Relaxed structures from a DFT study of monolayer PtS2 on a polar monolayer of α-In2Se3-type Al2Te3; 2×2 on √3×√3 cells, rotated by 30°, the polar layer strained to fit

They can include metastable forms, forms that only their symmetry keeps from distorting, and reference structures, such as a clean host or a free molecule. Many lattices were held, and may come from another functional.

A free-standing sheet (2 Al and 3 Te atoms), relaxed in r2SCAN+rVV10:
5
Lattice="3.5273 -2.0365 0 3.5273 2.0365 0 0 0 21" pbc="T T F"
Te 0 0 7.069
Al 2.352 0 8.32
Te 2.352 0 10.86
Al 4.703 0 12.559
Te 0 0 13.931

A free-standing sheet (2 Al and 3 Te atoms), relaxed in rev-vdW-DF2:
5
Lattice="3.5465 -2.0476 0 3.5465 2.0476 0 0 0 21" pbc="T T F"
Te 0 0 7.045
Al 2.364 0 8.314
Te 2.364 0 10.876
Al 4.729 0 12.569
Te 0 0 13.955

A free-standing sheet (6 Al, 4 Pt, 8 S and 9 Te atoms), loosely relaxed in rev-vdW-DF2:
27
Lattice="6.1428 -3.5465 0 6.1428 3.5465 0 0 0 27" pbc="T T F"
Te 8.188 -2.363 7.064
Te 6.145 1.183 7.064
Te 10.238 1.18 7.064
Al 0 0 8.334
Al 4.095 0 8.328
Al 8.19 0 8.334
Te 0 0 10.901
Te 4.095 0 10.888
Te 8.19 0 10.9
Al 6.144 -1.183 12.589
Al 10.238 -1.181 12.589
Al 8.189 2.364 12.589
Te 4.095 -2.356 13.978
Te 2.055 1.178 13.978
Te 6.136 1.177 13.978
S 7.159 -1.766 17.42
S 4.095 0 17.408
S 10.236 -0.01 17.42
S 7.177 1.777 17.42
Pt 3.075 -1.774 18.666
Pt 0 0 18.666
Pt 6.141 0.004 18.666
Pt 3.069 1.77 18.666
S 5.124 -1.771 19.918
S 2.047 -0.006 19.918
S 8.19 0 19.916
S 5.115 1.777 19.918

A free-standing sheet (6 Al, 4 Pt, 8 S and 9 Te atoms), loosely relaxed in rev-vdW-DF2:
27
Lattice="6.1428 -3.5465 0 6.1428 3.5465 0 0 0 27" pbc="T T F"
Te 0 0 7.044
Te 8.19 0 7.043
Te 4.095 0 7.061
Al 6.149 -1.185 8.317
Al 10.237 -1.175 8.317
Al 8.185 2.361 8.317
Te 2.049 -1.182 10.882
Te 6.141 -1.181 10.882
Te 4.095 2.362 10.882
Al 8.178 -2.357 12.575
Al 6.155 1.189 12.575
Al 10.238 1.168 12.575
Te 4.095 0 13.929
Te 0 0 13.98
Te 8.19 0 13.982
S 7.165 -1.775 17.406
S 4.095 0 17.428
S 10.241 0 17.406
S 7.165 1.776 17.406
Pt 9.213 -1.772 18.661
Pt 0 0 18.659
Pt 6.145 0 18.661
Pt 9.213 1.772 18.661
S 5.119 -1.773 19.912
S 2.048 0 19.912
S 8.19 0 19.912
S 5.119 1.773 19.912

A free-standing sheet (6 Al, 4 Pt, 8 S and 9 Te atoms), relaxed in r2SCAN+rVV10:
27
Lattice="6.1094 -3.5273 0 6.1094 3.5273 0 0 0 27" pbc="T T F"
Te 2.038 -1.175 7.041
Te 6.108 -1.175 7.041
Te 4.073 2.35 7.041
Al 8.144 -2.35 8.292
Al 6.111 1.177 8.292
Al 10.182 1.174 8.292
Te 8.141 -2.349 10.833
Te 6.114 1.178 10.833
Te 10.182 1.171 10.833
Al 0 0 12.543
Al 4.073 0 12.507
Al 8.146 0 12.543
Te 2.05 -1.168 13.904
Te 6.095 -1.168 13.904
Te 4.073 2.335 13.904
S 7.137 -1.767 17.459
S 4.073 0 17.451
S 10.181 0.01 17.459
S 7.12 1.758 17.459
Pt 3.052 -1.762 18.704
Pt 0 0 18.705
Pt 6.109 -0.003 18.704
Pt 3.058 1.765 18.704
S 5.087 -1.766 19.953
S 2.036 0.005 19.953
S 8.146 0 19.952
S 5.095 1.761 19.953

A free-standing sheet (6 Al, 4 Pt, 8 S and 9 Te atoms), loosely relaxed in rev-vdW-DF2:
27
Lattice="6.1428 -3.5465 0 6.1428 3.5465 0 0 0 27" pbc="T T F"
Te 2.049 -1.182 7.044
Te 6.142 -1.181 7.044
Te 4.095 2.363 7.044
Al 0 0 8.432
Al 4.095 0 8.434
Al 8.19 0 8.432
Te 8.188 -2.363 10.124
Te 6.145 1.183 10.124
Te 10.238 1.18 10.124
Al 8.188 -2.363 12.69
Al 6.145 1.184 12.69
Al 10.238 1.179 12.69
Te 2.054 -1.178 13.957
Te 6.136 -1.178 13.957
Te 4.095 2.357 13.957
S 7.177 -1.777 17.444
S 4.095 0 17.431
S 10.236 0.011 17.444
S 7.158 1.766 17.444
Pt 3.069 -1.77 18.69
Pt 0 0 18.691
Pt 6.141 -0.003 18.69
Pt 3.075 1.774 18.69
S 5.115 -1.776 19.942
S 2.047 0.005 19.942
S 8.19 0 19.94
S 5.123 1.771 19.942

A free-standing sheet (6 Al, 4 Pt, 8 S and 9 Te atoms), loosely relaxed in rev-vdW-DF2:
27
Lattice="6.1428 -3.5465 0 6.1428 3.5465 0 0 0 27" pbc="T T F"
Te 0 0 7.028
Te 4.095 0 7.04
Te 8.19 0 7.028
Al 8.187 -2.362 8.42
Al 6.147 1.184 8.42
Al 10.238 1.178 8.42
Te 6.148 -1.185 10.112
Te 10.238 -1.176 10.112
Te 8.185 2.361 10.112
Al 6.159 -1.192 12.678
Al 10.238 -1.163 12.678
Al 8.174 2.355 12.678
Te 4.095 0 13.896
Te 0 0 13.968
Te 8.19 0 13.97
S 7.165 -1.776 17.427
S 4.095 0 17.448
S 10.241 0 17.427
S 7.165 1.775 17.427
Pt 9.213 -1.772 18.683
Pt 0 0 18.68
Pt 6.145 0 18.683
Pt 9.213 1.772 18.683
S 5.119 -1.774 19.932
S 2.047 0 19.932
S 8.19 0 19.934
S 5.119 1.774 19.932

A free-standing sheet (6 Al, 4 Pt, 8 S and 9 Te atoms), relaxed in r2SCAN+rVV10:
27
Lattice="6.1094 -3.5273 0 6.1094 3.5273 0 0 0 27" pbc="T T F"
Te 8.144 -2.351 7.021
Te 6.111 1.177 7.021
Te 10.182 1.174 7.021
Al 2.036 -1.176 8.395
Al 6.11 -1.176 8.395
Al 4.073 2.352 8.395
Te 0 0 10.098
Te 4.073 0 10.078
Te 8.146 0 10.098
Al 0 0 12.643
Al 4.073 0 12.617
Al 8.146 0 12.643
Te 4.073 -2.337 13.884
Te 2.049 1.169 13.884
Te 6.097 1.168 13.884
S 7.12 -1.758 17.483
S 4.073 0 17.474
S 10.181 -0.009 17.483
S 7.136 1.767 17.483
Pt 3.057 -1.764 18.728
Pt 0 0 18.729
Pt 6.109 0.002 18.728
Pt 3.053 1.762 18.728
S 5.094 -1.762 19.977
S 2.037 -0.003 19.977
S 8.146 0 19.977
S 5.088 1.765 19.977

A free-standing sheet (6 Al, 4 Pt, 8 S and 9 Te atoms), relaxed in rev-vdW-DF2:
27
Lattice="6.1428 -3.5465 0 6.1428 3.5465 0 0 0 27" pbc="T T F"
Te 2.049 -1.181 7.07
Te 6.141 -1.181 7.07
Te 4.095 2.362 7.07
Al 8.188 -2.363 8.338
Al 6.145 1.183 8.338
Al 10.238 1.179 8.338
Te 8.184 -2.36 10.902
Te 6.15 1.186 10.902
Te 10.237 1.174 10.902
Al 0 0 12.612
Al 4.095 0 12.559
Al 8.19 0 12.613
Te 2.067 -1.17 13.983
Te 6.123 -1.172 13.983
Te 4.096 2.342 13.983
S 7.178 -1.777 17.412
S 4.095 0 17.403
S 10.236 0.011 17.412
S 7.158 1.766 17.412
Pt 3.068 -1.77 18.659
Pt 0 0 18.659
Pt 6.142 -0.004 18.659
Pt 3.075 1.775 18.659
S 5.114 -1.777 19.91
S 2.047 0.007 19.91
S 8.19 0 19.91
S 5.125 1.771 19.91

A free-standing sheet (6 Al, 4 Pt, 8 S and 9 Te atoms), relaxed in rev-vdW-DF2:
27
Lattice="6.1428 -3.5465 0 6.1428 3.5465 0 0 0 27" pbc="T T F"
Te 8.189 -2.363 7.048
Te 6.145 1.183 7.048
Te 10.238 1.18 7.048
Al 2.047 -1.182 8.437
Al 6.143 -1.183 8.437
Al 4.096 2.365 8.437
Te 0 0 10.136
Te 4.095 0 10.112
Te 8.19 0 10.136
Al 0 0 12.704
Al 4.095 0 12.673
Al 8.19 0 12.704
Te 4.095 -2.347 13.961
Te 2.062 1.173 13.961
Te 6.128 1.174 13.961
S 7.158 -1.766 17.438
S 4.095 0 17.429
S 10.236 -0.011 17.438
S 7.177 1.777 17.438
Pt 3.075 -1.774 18.685
Pt 0 0 18.685
Pt 6.142 0.004 18.685
Pt 3.069 1.771 18.685
S 5.124 -1.771 19.936
S 2.047 -0.005 19.936
S 8.19 0 19.936
S 5.115 1.776 19.936

A free-standing sheet (2 Al and 3 Te atoms), relaxed in optB86b-vdW:
5
Lattice="3.5439 -2.0461 0 3.5439 2.0461 0 0 0 21" pbc="T T F"
Te 0 0 7.047
Al 2.363 0 8.315
Te 2.363 0 10.876
Al 4.725 0 12.568
Te 0 0 13.954

A free-standing sheet (6 Al, 4 Pt, 8 S and 9 Te atoms), relaxed in optB86b-vdW:
27
Lattice="6.1382 -3.5439 0 6.1382 3.5439 0 0 0 27" pbc="T T F"
Te 2.048 -1.18 7.067
Te 6.136 -1.18 7.067
Te 4.092 2.361 7.067
Al 8.182 -2.361 8.336
Al 6.141 1.183 8.336
Al 10.23 1.178 8.336
Te 8.177 -2.358 10.899
Te 6.145 1.185 10.899
Te 10.23 1.173 10.899
Al 0 0 12.607
Al 4.092 0 12.555
Al 8.184 0 12.608
Te 2.065 -1.169 13.979
Te 6.119 -1.171 13.979
Te 4.093 2.341 13.979
S 7.172 -1.776 17.413
S 4.092 0 17.404
S 10.228 0.011 17.413
S 7.152 1.765 17.413
Pt 3.066 -1.769 18.661
Pt 0 0 18.661
Pt 6.137 -0.004 18.661
Pt 3.073 1.773 18.661
S 5.11 -1.776 19.913
S 2.045 0.006 19.913
S 8.184 0 19.913
S 5.121 1.769 19.913

A free-standing sheet (6 Al, 4 Pt, 8 S and 9 Te atoms), relaxed in optB86b-vdW:
27
Lattice="6.1382 -3.5439 0 6.1382 3.5439 0 0 0 27" pbc="T T F"
Te 8.183 -2.361 7.047
Te 6.14 1.182 7.047
Te 10.23 1.179 7.047
Al 2.045 -1.181 8.436
Al 6.139 -1.182 8.436
Al 4.092 2.363 8.436
Te 0 0 10.132
Te 4.092 0 10.109
Te 8.184 0 10.133
Al 0 0 12.7
Al 4.092 0 12.669
Al 8.184 0 12.7
Te 4.092 -2.346 13.958
Te 2.061 1.173 13.958
Te 6.123 1.173 13.958
S 7.152 -1.765 17.438
S 4.092 0 17.428
S 10.228 -0.011 17.438
S 7.172 1.776 17.438
Pt 3.073 -1.773 18.686
Pt 0 0 18.686
Pt 6.137 0.004 18.686
Pt 3.066 1.769 18.686
S 5.12 -1.77 19.938
S 2.046 -0.005 19.938
S 8.184 0 19.937
S 5.111 1.775 19.938
